{"compound": "monoclinic calcium bismuth fluoride Ca2BiF", "space_group": "P21/c, No. 14", "method": "r2SCAN+rVV10 with HSE06 band edges", "Fermi-level limit for hole doping measured upward from the top of the valence band [eV]": -0.39, "EC − EF at the n-type dopability limit [eV]": -0.13}
{"compound": "Zn2TeSe", "space_group": "R3m", "method": "r2SCAN+rVV10 with HSE06 band edges", "Fermi-level limit for hole doping measured upward from the top of the valence band [eV]": -0.69, "EC − EF at the n-type dopability limit [eV]": -0.17}
{"compound": "orthorhombic Cu2ZnSiSe4", "space_group": "Pmn21, No. 31", "method": "r2SCAN with HSE06 band edges", "Fermi-level limit for hole doping measured upward from the top of the valence band [eV]": 0.03, "EC − EF at the n-type dopability limit [eV]": 1.05}
{"compound": "PtSnTe", "space_group": "Pca21", "method": "r2SCAN with HSE06 band edges", "Fermi-level limit for hole doping measured upward from the top of the valence band [eV]": -0.36, "EC − EF at the n-type dopability limit [eV]": -0.96}
{"compound": "monoclinic bismuth gallium telluride BiGaTe", "space_group": "Cm, No. 8", "method": "r2SCAN+rVV10 with HSE06 band edges", "Fermi-level limit for hole doping measured upward from the top of the valence band [eV]": -0.05}
{"compound": "CaGe4O9", "space_group": "C2", "method": "r2SCAN with HSE06 band edges", "Fermi-level limit for hole doping measured upward from the top of the valence band [eV]": 2.43, "EC − EF at the n-type dopability limit [eV]": 0.44}
{"compound": "InGaN2", "space_group": "I-42d", "method": "r2SCAN with HSE06 band edges", "Fermi-level limit for hole doping measured upward from the top of the valence band [eV]": 0.12, "EC − EF at the n-type dopability limit [eV]": -2.12}
{"compound": "orthorhombic ordered Cd0.5Zn0.5S", "space_group": "Pmc21, No. 26", "method": "r2SCAN with HSE06 band edges", "Fermi-level limit for hole doping measured upward from the top of the valence band [eV]": -0.29, "EC − EF at the n-type dopability limit [eV]": -0.37}
{"compound": "hexagonal BaAl(BO3)F2", "space_group": "P-62c, No. 190", "method": "r2SCAN with HSE06 band edges", "remark": "only lower bounds", "Fermi-level limit for hole doping measured upward from the top of the valence band [eV]": 2.17, "EC − EF at the n-type dopability limit [eV]": 1.91}
{"compound": "HgRh2Se4", "space_group": "Fd-3m", "method": "r2SCAN with HSE06 band edges", "Fermi-level limit for hole doping measured upward from the top of the valence band [eV]": -0.05, "EC − EF at the n-type dopability limit [eV]": -0.15}
{"compound": "rhombohedral magnesium sulfide MgS", "space_group": "R3m, No. 160", "method": "r2SCAN with HSE06 band edges", "Fermi-level limit for hole doping measured upward from the top of the valence band [eV]": 0.47, "EC − EF at the n-type dopability limit [eV]": -0.55}
{"compound": "hexagonal Ca(OH)Cl", "space_group": "P63mc, No. 186", "method": "r2SCAN with HSE06 band edges", "remark": "only lower bounds", "Fermi-level limit for hole doping measured upward from the top of the valence band [eV]": 1.22, "EC − EF at the n-type dopability limit [eV]": 1.92}
{"compound": "rhombohedral CdAl4As4Se", "space_group": "R3m, No. 160", "method": "r2SCAN with HSE06 band edges", "Fermi-level limit for hole doping measured upward from the top of the valence band [eV]": 0.49, "EC − EF at the n-type dopability limit [eV]": 0.46}
{"compound": "orthorhombic calcium indium phosphide Ca3InP3", "space_group": "Pnma, No. 62", "method": "r2SCAN with HSE06 band edges", "Fermi-level limit for hole doping measured upward from the top of the valence band [eV]": -0.02, "EC − EF at the n-type dopability limit [eV]": 0.08}
{"compound": "orthorhombic SiSe2", "space_group": "Ibam", "method": "r2SCAN+rVV10 with HSE06 band edges", "Fermi-level limit for hole doping measured upward from the top of the valence band [eV]": -1.02}
{"compound": "monoclinic NaZnPO4", "space_group": "P21/c, No. 14", "method": "r2SCAN with HSE06 band edges", "remark": "only lower bounds", "Fermi-level limit for hole doping measured upward from the top of the valence band [eV]": 1.68, "EC − EF at the n-type dopability limit [eV]": 1.04}
{"compound": "SrCa2P2", "space_group": "P-3m1", "method": "r2SCAN+rVV10 with HSE06 band edges", "Fermi-level limit for hole doping measured upward from the top of the valence band [eV]": 0.50, "EC − EF at the n-type dopability limit [eV]": -0.51}
{"compound": "trirutile MgTa2O6", "method": "r2SCAN with HSE06 band edges", "remark": "only lower bounds", "Fermi-level limit for hole doping measured upward from the top of the valence band [eV]": 1.76, "EC − EF at the n-type dopability limit [eV]": 0.18}
{"compound": "orthorhombic Zn2GaO2N", "space_group": "Cmc21, No. 36", "method": "r2SCAN with HSE06 band edges", "Fermi-level limit for hole doping measured upward from the top of the valence band [eV]": 2.25, "EC − EF at the n-type dopability limit [eV]": -0.77}
{"compound": "orthorhombic gold oxide Au2O3", "space_group": "Fdd2, No. 43", "method": "r2SCAN with HSE06 band edges", "remark": "only lower bounds", "Fermi-level limit for hole doping measured upward from the top of the valence band [eV]": -0.40, "EC − EF at the n-type dopability limit [eV]": -0.66}
{"compound": "tetragonal scheelite BiVO4", "method": "r2SCAN with HSE06 band edges", "remark": "only lower bounds", "Fermi-level limit for hole doping measured upward from the top of the valence band [eV]": 1.28, "EC − EF at the n-type dopability limit [eV]": 0.26}
{"compound": "monoclinic ordered BeSnAs1.5P0.5", "space_group": "C2, No. 5", "method": "r2SCAN with HSE06 band edges", "Fermi-level limit for hole doping measured upward from the top of the valence band [eV]": -0.20, "EC − EF at the n-type dopability limit [eV]": 0.06}
{"compound": "K3Ge(OH)S3·H2O", "space_group": "P-1", "method": "r2SCAN with HSE06 band edges", "remark": "only lower bounds", "Fermi-level limit for hole doping measured upward from the top of the valence band [eV]": 0.90, "EC − EF at the n-type dopability limit [eV]": 1.77}
{"compound": "orthorhombic zinc beryllium oxide Zn2BeO3", "space_group": "Imm2, No. 44", "method": "r2SCAN with HSE06 band edges", "Fermi-level limit for hole doping measured upward from the top of the valence band [eV]": 0.32, "EC − EF at the n-type dopability limit [eV]": -0.80}